At the DFT-PBEsol level, the (1 0 0) MgH₂OCl₂ surface [Pnma] (4.4 Å thick film) shows a surface energy of 0.24 J/m².